* tetragonal ZrCrIr$_6$ (space group P4/mmm, tetragonal), in the TaCrIr$_6$ lattice: r2SCAN magnetization M 0.15 Bohr magnetons per atom
* TiNbMo2O6 (space group R3): PBEsol magnetization M 0.07 Bohr magnetons per atom
* rhombohedral TiNb$_2$CrN$_4$ (space group R3m, rhombohedral): HSE12s magnetization M 0.35 Bohr magnetons per atom
* cubic LaFeO3 (space group Pm-3m): PBEsol+U magnetization M 0.99 Bohr magnetons per atom; vs experiment: LaFeO3 (orthorhombic perovskite, Pnma): saturation moment per atom 0.0088 μB (single crystal, in a saturating field, weak ferromagnetic moment of canted antiferromagnet, bulk)
* tetragonal CoNi$_2$Pd$_2$ (space group I4/mmm, tetragonal): PBEsol magnetization M 0.70 Bohr magnetons per atom
* Nb2MoIr3Co6 (space group Pmmm), +1.2% biaxial strain in the (001) plane: PBEsol magnetization M 0.04 Bohr magnetons per atom
* monoclinic Fe$_3$RuNi$_8$ (space group C2/m, monoclinic): PBEsol magnetization M 1.12 Bohr magnetons per atom
* orthorhombic CrFI$_2$ (space group Immm, orthorhombic): HSE06 magnetization M 0.75 Bohr magnetons per atom